[DFT (PBEsol)] AlScCu2O4 (C2/m): CBM effective mass = 0.66 m0